Calculated properties

| formula | system | method | isotropic part of the ¹⁷O hyperfine tensor [MHz] | uniaxial hyperfine constant b of the oxygen-17 nucleus (A∥ = a + 2b) [MHz] | e²qQ/h for ¹⁷O [MHz] | electric field gradient asymmetry parameter | spin density integrated over the atom's Voronoi cell [electrons] | s contribution to the site's PAW-sphere spin magnetisation [electrons] |
|---|---|---|---|---|---|---|---|---|
| monoclinic Ga$_{2}$O$_{3}$ | Fe$_{Ga}$–Al$_{Ga}$ complex, charge 0, spin 5/2, on the Ga site with 6 O at a mean 2.00 Å and the Ga site with 6 O at a mean 2.00 Å, about C1 symmetry, nucleus: O with 2 Ga at 1.83 to 1.95 Å and 1 Fe at 1.96 Å, 1.96 Å from the atom with the most spin | hybrid DFT (HSE06) | -13.2 | -2.55 | 4.42 | 0.65 | 0.135 | 0.008 |